Crystal, Space group, Theory, Remark, Bulk modulus [GPa]
Zr3Ti3Sn2Ge, No. 189, PET-OMat-S (machine-learned potential), -, 112
Mn2Ir4TlAl, P4/mmm, r2SCAN, not the ground state, 205
Sc5Bi4Te, No. 71, PET-MAD-S 1.6 (machine-learned potential), -, 58
Sc6Ru3Pd2, No. 71, r2SCAN, -, 121